crystal; symmetry; system; observed; theory; remark; result
Be4Pt5Ti; P4/mmm, #123; -; -; r²SCAN; -; average volume per atom 12.1 Å³/atom
AuBi2Na2; C2/m, #12; (10-1)-oriented surface; -; r²SCAN; -; workfunction 3.54 eV
Sr4Al6O12S; I-43m; -; -; r²SCAN; -; average volume per atom 17.3 Å³/atom
Mo4Co2C; Fd-3m; -; -; PBEsol; the magnetic order is undecided; magnetization M 0.07 μ_B/atom
Rb2NaAlO3; C2/m; -; -; HSE06; -; calculated band gap E_g 4.35 eV
As4Sr3; Fdd2, #43; -; -; HSE06; -; calculated lowest direct bandgap 1.42 eV
MnO4Rb; P21/c, #14; -; MnO4Rb (Pnma): density 3.325 g/cm³ (298 K); r²SCAN+rVV10; -; "calculated density 3.34 g/cc; decomposition energy ΔE_d (compound minus competing phases) 51 meV atom⁻¹; cohesive energy of the solid 4.20 eV per atom"
Mg3MnTe4; I-42m, #121; -; -; r²SCAN; -; "shear modulus 13 GPa; modulus of elasticity 36 GPa"